Simulation summary

When K$_{3}$MoSe$_{4}$ (potassium molybdenum selenide) in I-43m is calculated with DFT-PBEsol, the mean density of states in a window of roughly ±0.4 eV centred on E$_{F}$ is 0.432 states/eV per atom, the spin polarization P close to the Fermi level is 35.81 % and the maximum site-projected spin moment is 0.626 μB.

We ran r²SCAN+rVV10 on Ti substituting for Y in Ba2CaYTe4 in P2/m (1 in 4) and found that its mean density of states in a window of roughly ±0.4 eV centred on E$_{F}$ is 0.304 states/eV per atom, its spin polarization P close to the Fermi level is 13.09 %, its total spin magnetic moment of the cell is 2.245 μB and its maximum site-projected spin moment is 2.001 μB.